Simulation summary

With HSE06 on r²SCAN geometries, we obtain for an In atom (bonded to 6 O; 3.40 Å from the defect) at an O vacancy holding one H (charge +1; as H on metal; the missing O was bonded to 2 In, 1 Ga and 1 Zn; nearest metals Ga at 1.9 Å, In at 2.4 Å, In at 2.5 Å, Zn at 2.6 Å and In at 3.4 Å) in amorphous In-Ga-Zn oxide (In:Ga:Zn = 3:1:1) (remark: such values missed their lab check, which had only other elements; a learned potential made the glass) a QCC C_Q for In-115 of -263 MHz. Calculations on an In atom (bonded to 5 O; 3.15 Å from the defect) at interstitial H (charge -1; as H on metal; nearest metals Zn at 1.7 Å, In at 1.7 Å, Zn at 2.5 Å, In at 3.1 Å and In at 3.3 Å) in amorphous multicomponent oxide with In, Ga and Zn cations in a mole ratio of 5:1:3 with HSE06 on r²SCAN geometries (remark: such values missed their lab check, which had only other elements; a learned potential made the glass; usually not the lowest form at this charge) yield a QCC C_Q for In-115 of -222 MHz. With LAK on r²SCAN geometries, we obtain for an In atom (bonded to 5 O at 2.09 to 2.24 Å) in reduced-density amorphous InGaZnO4 (ρ = 5.53 g cm⁻³) (defect-free, quenched sample 2) (remark: such values missed their lab check, which had only other elements; a learned potential made the glass) a QCC C_Q for In-115 of -207 MHz. With r²SCAN, we obtain for an In atom (bonded to 6 O at 2.11 to 2.44 Å) in amorphous In-Ga-O with In:Ga = 2:1 (defect-free, quenched sample 2) (remark: such values missed their lab check, which had only other elements; a learned potential made the glass) a QCC C_Q for In-115 of -234 MHz and a quadrupole asymmetry parameter η of 0.57. Calculations on an In atom (bonded to 5 O at 2.07 to 2.32 Å) in amorphous multicomponent oxide with In, Ga and Zn cations in a mole ratio of 3:1:2 (defect-free, quenched sample 3) with HSE06 on r²SCAN geometries (remark: such values missed their lab check, which had only other elements; a learned potential made the glass) yield a QCC C_Q for In-115 of -241 MHz. With HSE06 on r²SCAN geometries, we obtain for an In atom (bonded to 5 O; 3.82 Å from the defect) at interstitial H (charge -1; as H on metal; nearest metals Ga at 1.7 Å, In at 1.7 Å, Ga at 2.6 Å, In at 2.9 Å and In at 3.4 Å) in amorphous In-Ga-O with In:Ga = 3:1 (remark: such values missed their lab check, which had only other elements; a learned potential made the glass; usually not the lowest form at this charge; includes a lasting rearrangement of the glass) a QCC C_Q for In-115 of 341 MHz.